| compound | symmetry | theory | electron effective mass [m_e] |
|---|---|---|---|
| Cs4Zn3F10 | Cmce | r2SCAN | 0.49 |
| KCmS₂ | R-3m | r²SCAN+rVV10 | 0.67 |
| Al₂Ba₅O₁₃Y₂Zr | P6₃/mmc | r2SCAN | 1.00 |
| NaLi3V4O12 | C2 | r2SCAN | 11.00 |
| Ca₂CoHfO₆ | P2₁/c | r²SCAN+U | 2.70 |
| GeO₄V | I-4 | r²SCAN+U | 10.00 |
| Cl₅Cs₃Na₂ | Immm | r²SCAN+rVV10 | 0.46 |
| Ba₃S₈Ta₂ | R-3m | r²SCAN+rVV10 | 1.20 |
| GaO₆Sr₂U | P2₁/c | r²SCAN+U | 2.40 |
| YAgSnS4 | Imma | r2SCAN | 0.21 |
| F₅KLiY | P2₁/c | r2SCAN | 0.66 |
| monoclinic CsHO₄S | - | r2SCAN | 0.51 |